Calculated properties

| Compound | Symmetry | Case | Method | Remark | Result |
|---|---|---|---|---|---|
| NiCdBi₈ | No. 21 | - | revPBE | - | density of states within about 0.2 eV of the Fermi energy 0.600 states/eV per atom |
| NiAs-type nickel monotelluride | - | (0001) plane strained biaxially by -1.5% | PW91 | - | density of states within about 0.2 eV of the Fermi energy 0.622 states/eV per atom; ⟨vF⟩ 4.813 10⁵ m/s; strain energy 4.806 meV/atom; average in-plane normal stress (+ tensile, − compressive) -2.724 GPa |
| CuAu-type LiBi | - | - | r2SCAN | - | density of states within about 0.2 eV of the Fermi energy 0.308 states/eV per atom; ⟨vF⟩ 13.87 10⁵ m/s |
| ordered Ta₀.₂₅Nb₀.₇₅C | No. 187 | biaxially strained by +2.4% in the (0001) plane, cell otherwise fixed | PBE | doubtful | density of states within about 0.2 eV of the Fermi energy 0.487 states/eV per atom; strain energy 24.96 meV/atom |
| ordered W₀.₂₅Mo₀.₇₅N | No. 164 | - | LDA | - | density of states within about 0.2 eV of the Fermi energy 0.355 states/eV per atom |
| WCoCu | P3112 | - | PBEsol | - | density of states within about 0.2 eV of the Fermi energy 0.966 states/eV per atom |
| SnSiGe2 | R3m | -2% biaxial strain in the (0001) plane | PBEsol | - | density of states within about 0.2 eV of the Fermi energy 0.098 states/eV per atom; strain energy 9.619 meV/atom; average in-plane normal stress (+ tensile, − compressive) -3.022 GPa |
| ordered Sn₀.₃₇₅Si₀.₁₂₅Ge₀.₅ | No. 156 | +3% axial strain along [0001] at fixed cross-section | PBE | - | density of states within about 0.2 eV of the Fermi energy 0.203 states/eV per atom; strain energy 7.275 meV/atom; uniaxial stress (tension positive) 2.907 GPa |
| rutile NbO2 | P42/mnm | - | LDA | - | density of states within about 0.2 eV of the Fermi energy 0.497 states/eV per atom |
| TiWSi4 | F222 | - | RPBE | - | density of states within about 0.2 eV of the Fermi energy 0.330 states/eV per atom |
| Mn2B | I4/mcm | on the lattice of Ni2B | PBE | - | density of states within about 0.2 eV of the Fermi energy 1.003 states/eV per atom |
| Au2AgSn | P-6m2 | - | PBE | - | density of states within about 0.2 eV of the Fermi energy 0.313 states/eV per atom; ⟨vF⟩ 11.10 10⁵ m/s |